Simulation summary

Within HSE06, Zn substituting for Al near the a-Al2O3/a-InGaZnO4 interface (at a depth of 5.0 Å in amorphous Al2O3 from interface 1, 5-fold coordinated by O) (remark: one site in one model; the glass itself may hold the carrier; this method missed its lab check; includes rebonding) is found to have a vertical charge transition level above the VBM of amorphous InGaZnO4 (charge +1 → 0) of 2.52 eV, a lattice relaxation energy following the vertical +1 → 0 transition of 2.03 eV and a 1D configuration coordinate offset ΔQ, charge states +1/0 of 12.4 amu^½ Å.